compound & system & theory & remark & result \\
\hline
α-cristobalite SiO2(101) surface with 4.9 single silanol groups per nm² & Hf atom (in C4H9Cl2HfO; bonded to O and 2 Cl, and to 2 O of the surface) of the adsorbed product of the step O-HfCl3* + tBuOH → O-HfCl2(OtBu)* + HCl (earlier: HfCl4 binds at O-H and loses Cl as HCl), coverage 0.61 per nm² & HSE06 ΔSCF on r2SCAN+rVV10 geometries & its lab check passed, but had no case like this; its calibration, in a metal, may not carry over; the product may have lower forms; less sure for a transition metal in a compound & Hf 4f7/2 BE (vs. E_vac of the adsorbate-free surface, one-point calibration to experiment) 22.79 eV \\
excess chlorine atom in a-Ta36Si14N50 & in one cell, at the highest saddle of the easiest endless path, with nearby atoms Ta 2.25, N 2.30, Ta 2.31, Ta 2.45, N 2.53, Ta 2.79 Å away, without zero-point energy & RPBE on rescaled r2SCAN geometries & not checked against measurements; for H in metallic glasses such barriers are mostly above the measured ones; a learned potential made the glass & activation energy for permeation per atom relative to Cl2 gas 3.97 eV \\
the reaction H2O* + Cl* → HCl* + OH* on Ru(0001) & - & r2SCAN+rVV10//rev-vdW-DF2 & not checked against measurements & surface reaction energy ΔE, each adsorbate in its own cell 1.56 eV \\
the reactant complex of the gas-phase oxidative addition Rh(CH2CHCH2)(CO) + HCl → RhH(CH2CHCH2)Cl(CO) & singlet & r2SCAN-D4//ωB97X-D3(BJ) & not checked against measurements & enthalpy relative to the separated reactants at 298 K -62.6 kJ/mol \\
amorphous In-Ga-Zn oxide (In:Ga:Zn = 1:2:1) & Ga atom (bonded to 5 O; 2.71 Å from the defect) at an O vacancy holding one H (charge +1; as H on metal; the missing O was bonded to 1 Ga and 3 Zn; nearest metals Zn at 1.7 Å, Zn at 1.9 Å, Zn at 2.1 Å, Ga at 2.7 Å and In at 3.5 Å) & HSE06 on r2SCAN geometries & such values missed their lab check; a learned potential made the glass; the sign means little, as η is near 1 & ⁷¹Ga C_Q -25.4 MHz \\
ZrO2/SiO2 gate stack on Si(001) & O atom (bonded to 3 Zr at 2.04 to 2.18 Å; 1.3 Å into the amorphous ZrO2 from the SiO2/ZrO2 interface nearest the channel's lower face) in a stack & HSE06 ΔSCF & atoms' shifts narrowly missed their lab check; one small model of the interface; includes this model's interface dipole & O 1s photoelectron peak shift in binding energy, zeroed at the mean line within the amorphous SiO2 film on the channel's upper side -1.48 eV \\
the gas-phase dissociative electron attachment e⁻ + AlHI2 → AlI2 + H⁻ & - & CCSD(T)//ωB97X-D3(BJ) & not checked against measurements & minimum energy thermochemically required for the reaction at 0 K 2.69 eV \\
clean W(110) surface & bis(ethylbenzene)molybdenum adsorbed on a full inhibitor layer of aniline (bound by aniline → C6H6N* + ½ H2; 2.0 per nm²), less one molecule per cell,, 1.48 nm² cell & transition-state theory on rev-vdW-DF2//r2SCAN+rVV10 & not checked against measurements; a structure isn't fully relaxed; with estimated vibrations & Arrhenius activation energy for molecular desorption (250 °C) 3.24 eV; log10 of the first-order rate constant for molecular desorption in s⁻¹ at 150 °C -18.7; log10 of the first-order rate constant for molecular desorption in s⁻¹ at 250 °C -11.3; log10 of the first-order rate constant for molecular desorption in s⁻¹ at 350 °C -6.3 \\